First-principles data

amorphous InGaZnO4, In atom (bonded to 5 O and 1 H; to 6 O without the defect; 2.18 Å from the defect) at an O vacancy holding one H (charge +1; as H on metal; the missing O was bonded to 3 In and 1 Ga; nearest metals In at 2.1 Å, In at 2.2 Å, Ga at 2.3 Å, In at 2.3 Å and Ga at 3.3 Å); r2SCAN meta-GGA (remark: not checked against measurements; a learned potential made the glass; without the cell's charged background, about 0.2 eV higher per unit of positive charge; with the core hole its sign may differ); initial-state In 1s binding-energy shift (relative to its element's mean in the defect-free film) 0.14 eV; initial-state In 1s binding-energy shift (relative to the same atom without the defect) 0.37 eV